DFT results

formula & space group & functional & result \\
\hline
C$_{16}$H$_{13}$BF$_{2}$O$_{3}$ & P-1 & r²SCAN+rVV10 & mean Bader basin volume (C) 10.2 Å³; mean Bader basin volume (H) 6.2 Å³; mean Bader basin volume (B) 1.1 Å³; mean Bader basin volume (O) 14.6 Å³; mean Bader basin volume (F) 15.8 Å³ \\
ScCuTe$_{2}$ & P3m1 & r²SCAN+rVV10 & mean electron mass 0.66 m_e \\
InAgNaBr$_{6}$ & P312 & r²SCAN+rVV10 & net moment 0.1 μB/atom \\
CrScNa$_{2}$S$_{4}$ & P2/m & r²SCAN & electrons per atom (filled shells, Sc 3d) 1.6; electrons per atom (filled shells, Cr 3d) 4.6; band centre from the valence band top (filled shells, Cr 3d) -1.90 eV; electrons per atom (filled shells, S 3p) 4.9; band centre from the valence band top (filled shells, S 3p) -2.26 eV \\